| formula | space group | method | result |
|---|---|---|---|
| Ca2Ni5Si4 | Fmmm | r2SCAN | Ni 3d orbital occupancy per atom 8.9; centroid of the occupied Ni 3d PDOS (E_F = 0) -2.44 eV; Si 3p orbital occupancy per atom 3.2; centroid of the occupied Si 3p PDOS (E_F = 0) -3.84 eV |
| Sc6RhGa5 | Cmmm | r2SCAN | volume-normalised absorption cross-section of a small spherical particle in water over 400–700 nm 14 μm²/μm³; volume-normalised absorption cross-section of a small spherical particle in water over 700–1350 nm 4.4 μm²/μm³ |
| Y8As4PSe3 | R-3m | r2SCAN | V/N 24.2 Å³ per atom |
| LaAg3Zn | I4mm | r2SCAN | g(E_F) 0.54 per eV per atom |